Simulation summary

Calculations on the reaction N-H* + B(OMe)3 → N-B(OMe)2* + MeOH (first ligand exchange) on β-Si3N4(0001) surface with 6.0 NH2/nm² and 6.0 NH/nm² (1.50 nm² supercell) with r2SCAN+rVV10 yield an energy of the slab's highest occupied state with respect to vacuum after reaction and desorption of any gaseous byproduct of -4.36 eV, a lowest unoccupied eigenvalue of the final-state slab (E_vac = 0, any gas-phase product removed) of -0.59 eV and a change in slab dipole per cell along the outward normal from before to after the step, once any volatile product has left of -0.10 e Å.
Calculations on the etch step (*Br)(*O)2ZnBr → the surface without it + ZnBr2(g) (ZnBr2 leaving; once the site has reacted with 2 HBr) on bare amorphous InGaZnO4 (at the Zn that starts bonded to O at 1.92, O at 2.03, Br at 2.33 and Br at 2.63 Å, whose 1.92 Å bond breaks, whose 2.03 Å bond breaks, 1.16 nm² cell) with r2SCAN+rVV10 (remark: one patch of a glass that a learned potential made; other bonds change too) yield a slab HOMO energy vs. vacuum after reaction, with any gas-phase product removed of -6.86 eV, a lowest unoccupied orbital energy ε_LUMO of the slab relative to E_vac (post-step, any volatile product removed) of -5.19 eV and a dipole moment change Δμ_z per cell (z pointing out of the surface, after minus before the step, any volatile product removed) of -0.02 e Å.